Computed values

We ran DFT (PBEsol) on a neutral missing nickel atom in FeCoNi<sub>2</sub> (space group P4/mmm) (32-atom supercell) and found that its density of states within about 0.4 eV of the Fermi energy is 0.888 states/eV per atom, its electron spin polarization in an energy window around E<sub>F</sub> is -45.95 %, its net spin magnetic moment per cell is 43.99 Bohr magnetons and its largest atomic spin magnetic moment is 2.764 Bohr magnetons.
We ran r²SCAN+SOC on substitutional lead on the vanadium site in L12 VCo<sub>3</sub> (on 1 of 8 sublattice sites) and found that its density of states within about 0.4 eV of the Fermi energy is 0.906 states/eV per atom.
When substitutional rubidium on the potassium site in K<sub>2</sub>CoS<sub>2</sub> (space group Ibam) (on 1 of 12 sublattice sites) is calculated with DFT (PBEsol) (remark: not the ground state), the density of states within about 0.4 eV of the Fermi energy is 0.590 states/eV per atom, the electron spin polarization in an energy window around E<sub>F</sub> is -70.41 %, the net spin magnetic moment per cell is 18 Bohr magnetons and the largest atomic spin magnetic moment is 2.169 Bohr magnetons.
When CaPt2Au4 (space group I4/mmm) is calculated with r²SCAN+SOC, the density of states within about 0.4 eV of the Fermi energy is 0.426 states/eV per atom.
When TaPt7 (space group C2/m) is calculated with DFT (PBEsol), the density of states within about 0.4 eV of the Fermi energy is 0.794 states/eV per atom.
When a neutral missing gold atom (5-fold site) in Ba<sub>2</sub>Au<sub>3</sub>InGa<sub>4</sub> (space group P-4m2) (30-atom supercell) is calculated with HSE06 hybrid DFT, the density of states within about 0.4 eV of the Fermi energy is 0.420 states/eV per atom.
When substitutional cobalt on the iridium site in MoCr<sub>4</sub>Ir (space group F-43m) (on 1 of 4 sublattice sites) is calculated with DFT (PBEsol), the density of states within about 0.4 eV of the Fermi energy is 1.043 states/eV per atom and the electron spin polarization in an energy window around E<sub>F</sub> is -1.10 %.
When substitutional sulfur on the selenium site in Y<sub>6</sub>Te<sub>3</sub>Se<sub>2</sub> (space group C2/m) (on 1 of 6 sublattice sites) is calculated with DFT-LDA, the density of states within about 0.4 eV of the Fermi energy is 0.634 states/eV per atom.
We ran DFT (PBEsol) on a neutral Y vacancy (next to 2 Ga, 6 Rh and 6 Y) in Y6Rh5Ga (space group C2/m) (24-atom cell) and found that its density of states within about 0.4 eV of the Fermi energy is 0.608 states/eV per atom.
When neutral antisite nickel on the copper sublattice in NiAgCu<sub>2</sub> (space group P4/mmm) (32-atom supercell) is calculated with AM05, the density of states within about 0.4 eV of the Fermi energy is 0.792 states/eV per atom.
We ran DFT-LDA on neutral antisite silicon on the nickel sublattice in YNi<sub>2</sub>SiP (space group I4mm) (25-atom supercell) and found that its density of states within about 0.4 eV of the Fermi energy is 0.362 states/eV per atom.
When neutral oxygen in an interstitial position in Pd<sub>2</sub>Cu<sub>3</sub> (space group C2/m) (30-atom supercell) is calculated with r2SCAN meta-GGA, the density of states within about 0.4 eV of the Fermi energy is 0.409 states/eV per atom.